{"formula": "Cd4ZnS5", "sg": "R3m, No. 160", "xc": "r2SCAN+rVV10", "heat of formation [eV/atom]": -0.80}
{"formula": "BiTa3O9", "sg": "P21/m, No. 11", "xc": "DFT (r2SCAN)", "heat of formation [eV/atom]": -2.78}
{"formula": "Li3LaSb2", "sg": "P-3m1", "xc": "hybrid DFT (HSE06)", "heat of formation [eV/atom]": -1.03}
{"formula": "YZnSn", "sg": "P63/mmc", "xc": "r2SCAN+rVV10", "heat of formation [eV/atom]": -0.71}
{"formula": "CuMg3O4", "sg": "Pm-3m, No. 221", "xc": "DFT (r2SCAN)", "heat of formation [eV/atom]": -2.39}
{"formula": "α-BiB3O6", "xc": "hybrid DFT (HSE06)", "heat of formation [eV/atom]": -2.21}
{"formula": "double perovskite Ba2MnMoO6", "xc": "r2SCAN+U", "heat of formation [eV/atom]": -2.66}
{"formula": "Na2HgO2", "sg": "I4/mmm", "xc": "r2SCAN+rVV10", "heat of formation [eV/atom]": -1.23}
{"formula": "Ni6SiAs", "sg": "P4/mmm, No. 123", "xc": "DFT (r2SCAN)", "heat of formation [eV/atom]": -0.28}
{"formula": "sulvanite-type Cu3TaS4", "xc": "hybrid DFT (HSE06)", "heat of formation [eV/atom]": -0.76}
{"formula": "CaBi2Te4", "sg": "R-3m, No. 166", "xc": "r2SCAN+rVV10", "heat of formation [eV/atom]": -0.72}
{"formula": "SiS", "sg": "Cmcm, No. 63", "xc": "DFT (r2SCAN)", "heat of formation [eV/atom]": -0.49}
{"formula": "TeSO4", "sg": "Cc, No. 9", "xc": "r2SCAN+rVV10", "heat of formation [eV/atom]": -1.11}
{"formula": "Sc9Mg3O2", "sg": "P-3m1, No. 164", "xc": "r2SCAN+rVV10", "heat of formation [eV/atom]": -0.93}
{"formula": "AgHgS", "sg": "C2/m, No. 12", "xc": "hybrid DFT (HSE06)", "heat of formation [eV/atom]": -0.17}
{"formula": "ZrSnTe4", "sg": "Cmc21, No. 36", "xc": "r2SCAN+rVV10", "heat of formation [eV/atom]": -0.64}
{"formula": "CaPbTe2", "sg": "I41/amd", "xc": "r2SCAN+rVV10", "heat of formation [eV/atom]": -1.20}
{"formula": "Nb3P2", "sg": "Pnma, No. 62", "xc": "r2SCAN+rVV10", "heat of formation [eV/atom]": -0.99}
{"formula": "DyTaO4", "sg": "P-1, No. 2", "xc": "DFT (r2SCAN)", "heat of formation [eV/atom]": -3.56}
{"formula": "AgCNTe", "sg": "R3m, No. 160", "xc": "hybrid DFT (HSE06)", "heat of formation [eV/atom]": 0.35}
{"formula": "LaPt3Si", "sg": "P4mm, No. 99", "xc": "DFT (r2SCAN)", "heat of formation [eV/atom]": -1.18}
{"formula": "CaGeTe2", "sg": "R-3m, No. 166", "xc": "optB86b-vdW", "heat of formation [eV/atom]": -0.84}
{"formula": "NaLi2La7Fe2O16", "sg": "Cm, No. 8", "xc": "DFT (r2SCAN)", "heat of formation [eV/atom]": -3.01}
{"formula": "Sc4AsTe3", "sg": "Cmmm, No. 65", "xc": "DFT (r2SCAN)", "heat of formation [eV/atom]": -1.40}